Simulation summary

At the HSE06 hybrid DFT level, a S dopant on a C site neighboring a vanadium dopant on a Si site in 4H-SiC (P63mc, No. 186) (4H polytype, charge 0, spin 3/2, on the quasi-cubic site of C and the quasi-cubic site of Si, about Cs symmetry, nucleus: Si with 4 C at 1.83 to 1.93 Å, 2.71 Å from the atom with the most spin, mean of 2 alike) shows a spin-up minus spin-down electron count in the atom's Voronoi cell of 0.026 electrons, an integrated s spin density inside the atomic PAW sphere of 0.003 electrons and an atomic d spin population ρd (PAW sphere) of 0.007 electrons.
According to HSE06 hybrid DFT, an Y–Li defect pair (Y_Hf–Li_i) in monoclinic HfO2 (P21/c, No. 14) (charge -1, spin 1/2, about C1 symmetry, nucleus: Hf with 7 O at 2.06 to 2.27 Å and 1 Li at 2.44 Å, with the most spin) (remark: this charge is never the stable one) has a spin-up minus spin-down electron count in the atom's Voronoi cell of 0.283 electrons, an integrated s spin density inside the atomic PAW sphere of 0.002 electrons, a site-projected net spin of p character (PAW sphere) of 0.004 electrons and an atomic d spin population ρd (PAW sphere) of 0.240 electrons.